Calculations on rhombohedral In$_3$AlP$_2$Bi$_2$ [R3m] with SevenNet-l3i5 (machine-learned potential) yield a modulus of rigidity (Hill average) of 11.78 GPa, a Hill Young's modulus E$_H$ of 32.22 GPa, a C$_{11}$ of 51.50 GPa, a C$_{12}$ of 31.09 GPa, a C$_{13}$ of 32.61 GPa and a C$_{33}$ of 73.78 GPa.

Calculations on Mg2Cd2SeTe3 [Fmm2] with PET-OMAD-S+D3(BJ) (machine-learned potential) yield a modulus of rigidity (Hill average) of 10.95 GPa, a Hill Young's modulus E$_H$ of 30.31 GPa, a Poisson's ratio (Voigt–Reuss–Hill average) of 0.384, a polycrystalline longitudinal sound velocity of 3.421 km/s, a v$_t$ (polycrystal) of 1.487 km/s and a Debye temperature (elastic) of 159.5 K.

Calculations on trigonal Ca$_6$Sb$_3$Br$_2$Cl [P31m] with PET-OMAD-S (machine-learned potential) yield a modulus of rigidity (Hill average) of 8.50 GPa, a Hill Young's modulus E$_H$ of 23.31 GPa, a C$_{11}$ of 49.24 GPa, a C$_{12}$ of 19.67 GPa, a C$_{13}$ of 20.35 GPa and a C$_{33}$ of 50.51 GPa.

With MACE-MPA-0 (machine-learned potential), we obtain for cubic Fe$_3$Sn [Fm$\bar{3}$m] a modulus of rigidity (Hill average) of 50.45 GPa, a Hill Young's modulus E$_H$ of 137.0 GPa, a C$_{11}$ of 191.0 GPa, a C$_{12}$ of 146.0 GPa, a C$_{44}$ of 85.91 GPa and a Poisson's ratio (Voigt–Reuss–Hill average) of 0.358.

With PET-MAD-S 1.6 (machine-learned potential), we obtain for orthorhombic BiSc$_2$F$_9$ [Cmmm] a modulus of rigidity (Hill average) of 31.69 GPa, a Hill Young's modulus E$_H$ of 84.09 GPa, a Poisson's ratio (Voigt–Reuss–Hill average) of 0.327, a polycrystalline longitudinal sound velocity of 5.961 km/s, a v$_t$ (polycrystal) of 3.023 km/s and a Debye temperature (elastic) of 379.7 K.

With EAM (force field), we obtain for CoPt2Ni3 [Cm] a modulus of rigidity (Hill average) of 59.93 GPa and a Hill Young's modulus E$_H$ of 163.5 GPa.

Calculations on B1 titanium carbide with GFN1-xTB (tight binding) yield a modulus of rigidity (Hill average) of 140.5 GPa, a Hill Young's modulus E$_H$ of 359.7 GPa, a C$_{11}$ of 463.6 GPa, a C$_{12}$ of 177.4 GPa, a C$_{44}$ of 138.8 GPa and a Poisson's ratio (Voigt–Reuss–Hill average) of 0.280. In the lab, TiC (Fm-3m) shows a shear modulus of 186 GPa (face centered cubic), a Young's modulus of 430 GPa (whisker), a C11 of 512 GPa (single crystal), a C12 of 113 GPa (NaCl structure), a C44 of 175 GPa (cubic, single crystal, 298 K) and a Poisson's ratio of 0.19 (face centered cubic).

With DFT (PBE), we obtain for tetragonal Ba$_2$ZrSnO$_6$ [P4/mmm] a modulus of rigidity (Hill average) of 89.81 GPa, a Hill Young's modulus E$_H$ of 222.8 GPa, a C$_{11}$ of 263.9 GPa, a C$_{12}$ of 87.82 GPa and a C$_{13}$ of 79.65 GPa.

With PET-OMat-S (machine-learned potential), we obtain for tetragonal Ru$_2$Co$_5$Ni [P4/mmm] a modulus of rigidity (Hill average) of 108.3 GPa, a Hill Young's modulus E$_H$ of 269.8 GPa, a C$_{11}$ of 343.4 GPa, a C$_{12}$ of 65.18 GPa, a C$_{13}$ of 136.7 GPa and a C$_{33}$ of 230.3 GPa.

Calculations on Ta5AlC6 [Pmmm] with PET-MAD-S 1.6 (machine-learned potential) yield a modulus of rigidity (Hill average) of 173.3 GPa and a Hill Young's modulus E$_H$ of 429.4 GPa.

With DFT-LDA, we obtain for berndtite (tin disulfide) [P$\bar{3}$m1] a modulus of rigidity (Hill average) of 25.57 GPa, a Hill Young's modulus E$_H$ of 63.71 GPa, a C$_{11}$ of 131.9 GPa, a C$_{12}$ of 36.01 GPa and a C$_{13}$ of 22.35 GPa.

With PET-OMAD-S (machine-learned potential), we obtain for trigonal NbSiC$_2$ [P3m1] a modulus of rigidity (Hill average) of 66.16 GPa, a Hill Young's modulus E$_H$ of 178.6 GPa, a C$_{11}$ of 324.4 GPa, a C$_{12}$ of 111.6 GPa, a C$_{13}$ of 135.4 GPa and a C$_{33}$ of 377.2 GPa.

With SevenNet-0 (machine-learned potential), we obtain for KAsO2 [R-3m] a modulus of rigidity (Hill average) of 42.61 GPa, a Hill Young's modulus E$_H$ of 110.6 GPa, a C$_{11}$ of 179.4 GPa, a C$_{12}$ of 71.43 GPa, a C$_{13}$ of 53.01 GPa and a C$_{33}$ of 126.4 GPa.

With PET-OMat-S (machine-learned potential), we obtain for Co3Pt3Ni2 [Pmm2] a modulus of rigidity (Hill average) of 87.71 GPa, a Hill Young's modulus E$_H$ of 224.1 GPa, a Poisson's ratio (Voigt–Reuss–Hill average) of 0.277, a polycrystalline longitudinal sound velocity of 4.465 km/s, a v$_t$ (polycrystal) of 2.478 km/s and a Debye temperature (elastic) of 351.5 K.

With PET-OMat-S (machine-learned potential), we obtain for orthorhombic ordered GaP$_{0.5}$As$_{0.5}$ [Pmn2$_1$] a modulus of rigidity (Hill average) of 43.40 GPa, a Hill Young's modulus E$_H$ of 106.9 GPa, a Poisson's ratio (Voigt–Reuss–Hill average) of 0.232, a calculated Vickers hardness (empirical relation) of 6.553 GPa, a polycrystalline longitudinal sound velocity of 5.213 km/s and a v$_t$ (polycrystal) of 3.080 km/s.

Calculations on trigonal ordered Ge$_{0.125}$Si$_{0.875}$C [P3m1] with PET-OMAD-S (machine-learned potential) yield a modulus of rigidity (Hill average) of 170.0 GPa, a Hill Young's modulus E$_H$ of 401.0 GPa, a C$_{11}$ of 456.3 GPa, a C$_{12}$ of 110.7 GPa, a C$_{13}$ of 58.65 GPa and a C$_{33}$ of 508.0 GPa.